{"compound": "clean germanium (001) surface with a 2×1 reconstruction", "system": "reaction SiH2I2(g) → SiH2I* + I* (dissociative adsorption; the two halves go to facing atoms of two dimer rows) at whichever two nearby dimer atoms give the lowest path (bare Ge and bare Ge), in-plane supercell area 2.56 nm²", "method": "RPBE//r2SCAN+rVV10", "remark": "not checked against measurements", "E_ads of the unreacted molecule (negative = bound) [eV]": 0.13, "reaction energy relative to the separated reactants [eV]": -0.79, "ΔE_rxn from the separated reactants to the product, at the most favourable site found [eV]": -1.15}
{"compound": "β-Si3N4(0001) with 6.0 NH2 and 6.0 NH per nm²", "system": "reaction N-H* + GeH4 → N-GeH3* + H2 (first ligand exchange), 1.50 nm² cell", "method": "HSE06-D3(BJ)//r2SCAN+rVV10 with a CCSD(T) cluster correction", "remark": "not checked against measurements", "binding energy of the reactant to the surface (negative if bound) [eV]": -0.27, "E_rxn (non-interacting reactants to non-interacting products) [eV]": -0.09, "reaction energy ΔEr before product desorption, referenced to the separated reactants [eV]": -0.16, "gaseous product desorption energy [eV]": 0.07}
{"compound": "F-decorated α-quartz SiO2(0001), 9.7 F per nm²", "system": "etch step (*O)SiF3 + F(g) → *O• + SiF4(g) (F• breaking the last Si-O back bond, from the Si side; once the site has reacted with 1 HF), 1.44 nm² slab cell", "method": "HSE06-D3(BJ)//r2SCAN+rVV10", "remark": "not checked against measurements", "adsorption energy E_ads prior to reaction, with negative values for exothermic adsorption [eV]": -0.01, "energy of the separated products relative to the separated reactants [eV]": -0.50, "ΔE from separated reactants to adsorbed products, prior to desorption [eV]": -0.89, "E_des of the gaseous product [eV]": 0.38}
{"compound": "fluorinated α-Al2O3(0001), with 10.2 F per nm²", "system": "ligand transfer F* + HI → I* + HF, which hands I to a top Al atom (originally bonded to 2 O and 2 F), 1.37 nm² cell", "method": "RPBE//r2SCAN+rVV10", "remark": "not checked against measurements; the starting site has a lower form", "adsorption energy E_ads prior to reaction, with negative values for exothermic adsorption [eV]": 0.25, "energy of the separated products relative to the separated reactants [eV]": 0.38, "ΔE from separated reactants to adsorbed products, prior to desorption [eV]": 0.63, "E_des of the gaseous product [eV]": -0.25}
{"compound": "H:3C-SiC(001) (2×1 reconstruction)", "system": "reaction Al(CH3)3(g) + H* → Al(CH3)2* + CH4(g) (exchange with a surface group; the two bonds swap partners) at a surface Si atom, in-plane supercell area 1.52 nm²", "method": "rev-vdW-DF2//r2SCAN+rVV10", "remark": "not checked against measurements", "E_ads of the unreacted molecule (negative = bound) [eV]": -0.45, "reaction energy with both reactants and products at infinite separation [eV]": -0.57, "energy of the adsorbed products relative to the separated reactants, before desorption [eV]": -0.72, "product desorption energy [eV]": 0.16}
{"compound": "Ge(001) surface with a 2×1 surface unit cell and H termination", "system": "reaction SiHCl3(g) + H* → SiHCl2* + HCl(g) (exchange with a surface group; the molecule's Si atom gives one of its own H atoms to the leaving group, and takes the surface's) at a surface Sn atom next to Ge, in-plane supercell area 2.56 nm²", "method": "rev-vdW-DF2//r2SCAN+rVV10", "remark": "not checked against measurements", "E_ads of the unreacted molecule (negative = bound) [eV]": -0.29, "reaction energy with both reactants and products at infinite separation [eV]": 0.32, "energy of the adsorbed products relative to the separated reactants, before desorption [eV]": 0.20, "product desorption energy [eV]": 0.12}
{"compound": "hydroxylated β-Ga2O3 substrate, (010) face, OH site density 5.8 nm^-2 (terminal) and 5.8 nm^-2 (bridging)", "system": "reaction O-GaMe2* + OH → O-GaMe(OH)* + Me (ligand's substitution by a radical; following O-H* + GaMe3 → O-GaMe2* + CH4; the grafted Ga is bonded to one O and one OH of the surface), in-plane supercell area 1.37 nm²", "method": "rev-vdW-DF2//r2SCAN+rVV10", "remark": "not checked against measurements; an electron probably moves on adsorption; the surface has already gained unpaired spins", "E_ads of the unreacted molecule (negative = bound) [eV]": -1.83}
{"compound": "Si(100)-(2×1), with one H on each dimer atom", "system": "etch step (*Si)2(*SiH)SiBr + Br2(g) → (*Si)2SiBr2 + *SiHBr (Br2 breaking the Si-Si dimer bond), 1.18 nm² cell", "method": "RPBE//r2SCAN+rVV10", "remark": "not checked against measurements", "adsorption energy ΔE_ads of the unreacted species (more negative = more strongly bound) [eV]": 0.09}
{"compound": "MgF2(110)", "system": "ligand transfer F* + SiHCl(CH3)2 → H* + SiFCl(CH3)2, which hands H to a top Mg atom (originally bonded to 5 F), 1.58 nm² cell", "method": "HSE06-D3(BJ)//r2SCAN+rVV10", "remark": "not checked against measurements", "adsorption energy E_ads prior to reaction, with negative values for exothermic adsorption [eV]": -1.07, "ΔE from separated reactants to adsorbed products, prior to desorption [eV]": 0.56}
{"compound": "CuCl (110)", "system": "ligand transfer Cl* + Si(CH3)3(NMe2) → NMe2* + SiCl(CH3)3, which hands NMe2 to a top Cu atom (originally bonded to 3 Cl), 1.60 nm² slab cell", "method": "r2SCAN+rVV10", "remark": "not checked against measurements; the whole slab distorted, so it may not be the real surface", "adsorption energy E_ads prior to reaction, with negative values for exothermic adsorption [eV]": -0.99, "ΔE from separated reactants to adsorbed products, prior to desorption [eV]": 0.28, "reaction energy from the separated reactants to the separated products, in the surface's lowest form found [eV]": 0.16}
{"compound": "GaN (10-10) surface, otherwise clean", "system": "reaction Ga(CH3)3(g) + NH2* → NH(Ga(CH3)2)* + CH4(g) (exchange with a surface group; the two bonds swap partners) at a surface Ga atom, H adsorbed on a neighbouring N atom, 1.32 nm² slab cell", "method": "r2SCAN+rVV10", "remark": "not checked against measurements", "E_ads of the unreacted molecule (negative = bound) [eV]": -1.67, "reaction energy with both reactants and products at infinite separation [eV]": -1.48, "energy of the adsorbed products relative to the separated reactants, before desorption [eV]": -1.83, "product desorption energy [eV]": 0.35}
{"compound": "amorphous InGaZnO4 with 6.9 OH per nm²", "system": "reaction O-Zr(C5H5)(NMe2)2* + H2O → O-Zr(C5H5)(NMe2)(OH)* + HNMe2 (co-reactant's ligand exchange; following O-H* + ZrCp(NMe2)3 → O-Zr(C5H5)(NMe2)2* + HNMe2; the grafted Zr is bonded to two O of the surface), 1.16 nm² cell", "method": "RPBE//r2SCAN+rVV10", "remark": "not checked against measurements; one patch of a glass that a learned potential made", "E_ads of the unreacted molecule (negative = bound) [eV]": -0.29, "reaction energy with both reactants and products at infinite separation [eV]": 0.20, "reaction energy from separated reactants to separated products, best site found [eV]": -0.89, "energy of the adsorbed products relative to the separated reactants, before desorption [eV]": -0.35, "product desorption energy [eV]": 0.56}
{"compound": "otherwise H-covered diamond(001)-2×1", "system": "reaction PH3(g) → PH2* + H* (dissociative adsorption) at the two atoms of one dimer (bare C and bare C), in-plane supercell area 1.01 nm²", "method": "HSE06-D3(BJ)//r2SCAN+rVV10", "remark": "not checked against measurements", "E_ads of the unreacted molecule (negative = bound) [eV]": -0.27, "reaction energy relative to the separated reactants [eV]": -3.39}
{"compound": "GaF3(01-12) with one added GaF3 unit", "system": "ligand transfer F* + Hhfac → hfac* + HF, which hands hfac to the added Ga atom (originally bonded to 6 F), 2.01 nm² cell", "method": "RPBE//r2SCAN+rVV10", "remark": "not checked against measurements", "adsorption energy E_ads prior to reaction, with negative values for exothermic adsorption [eV]": 0.74, "reaction energy from the separated reactants to the separated products, in the surface's lowest form found [eV]": 0.12}
{"compound": "otherwise clean InN(10-10)", "system": "reaction Ga(C2H5)3(g) + NH2* → NH(Ga(C2H5)2)* + C2H6(g) (exchange with a surface group; the two bonds swap partners) at a surface In atom, a neighbouring N bears H, 1.61 nm² cell", "method": "r2SCAN+rVV10", "remark": "not checked against measurements; the surface rearranged as it relaxed", "E_ads of the unreacted molecule (negative = bound) [eV]": -1.82}